[HSE] V7Ge (#139), (100) surface, film thickness 6.3 Å (remark: doubtful: it includes the strain energy of another functional's geometry): surface formation energy = 2.71 J m⁻²
[r²SCAN] ordered HgSe0.5Te0.5 (#122), (110) surface, film thickness 6.7 Å: surface formation energy = 0.19 J m⁻²
[r²SCAN] Au2SnBi2 (#11), (010) surface, film thickness 8.6 Å: surface formation energy = 0.38 J m⁻²
[MACE-MPA-0 (machine-learned potential)] SrAuP (I-4m2), (100) surface, 6.4 Å film: surface formation energy = 0.76 J m⁻²